{"formula": "orthorhombic Y2MgSe4", "sg": "Fmm2, No. 42", "xc": "PET-MAD-S 1.6+D3(BJ) (machine-learned potential)", "remark": "doubtful: a label or description may not fit the structure that was computed", "energy relative to the I-4 ordering [meV atom⁻¹]": -188.2}
{"formula": "orthorhombic SnAg2MgTe4", "sg": "Ama2, No. 40", "xc": "HSE06 hybrid DFT", "energy relative to the I-4 ordering [meV atom⁻¹]": 7.538}
{"formula": "triclinic ordered Si0.5Ge0.5S2", "sg": "P1, No. 1", "xc": "HSE06 hybrid DFT", "energy relative to the I-4 ordering [meV atom⁻¹]": 2.341}
{"formula": "MgAl2Se4", "sg": "Ama2", "xc": "MS-PBEl", "remark": "doubtful: it includes the strain energy of another functional's geometry", "energy relative to the I-4 ordering [meV atom⁻¹]": 39.69}
{"formula": "CuAgAl2Te4", "sg": "P1", "xc": "MS2", "remark": "doubtful: it includes the strain energy of another functional's geometry", "energy relative to the I-4 ordering [meV atom⁻¹]": 49.49}
{"formula": "ZnGa2Po4", "sg": "Ama2", "xc": "PBEsol+D3", "remark": "doubtful: it includes the strain energy of another functional's geometry", "energy relative to the I-4 ordering [meV atom⁻¹]": 16.22}
{"formula": "HgZnSn2Sb4", "sg": "Ama2", "xc": "GAM", "remark": "doubtful: it includes the strain energy of another functional's geometry", "energy relative to the I-4 ordering [meV atom⁻¹]": 23.50}
{"formula": "BeCu2GeS4", "sg": "Ama2", "xc": "B3PW91", "remark": "doubtful: it includes the strain energy of another functional's geometry", "energy relative to the I-4 ordering [meV atom⁻¹]": 37.13}